1. Sc2RuGe (P4/mmm): r²SCAN EFG Vzz (Sc) -0.34 ×10²¹ V/m², electric field gradient asymmetry η at the scandium nucleus 0.00, Sc quadrupolar coupling magnitude 1.80 MHz, highest nuclear quadrupole resonance frequency of scandium 0.385 MHz, EFG Vzz (Ru) 6.33 ×10²¹ V/m², electric field gradient asymmetry η at the ruthenium nucleus 0.00
2. Sc4Ni2RhAu (R-3m): r²SCAN imaginary part of the interband dielectric function at 3 eV 8.5, imaginary part of the interband dielectric function at 5 eV 11
3. LaHfSbO6 (P-31c): r²SCAN Pugh's ratio B/G 2.42, longitudinal wave velocity 5.61 km/s, shear-wave speed cs 2.90 km/s, average elastic wave velocity vm 3.24 km/s, θD 396 K, minimum lattice thermal conductivity 1.1 W m-1 K-1
4. Ti3MnPt12 (P4/mmm): r²SCAN formation enthalpy -0.84 eV/atom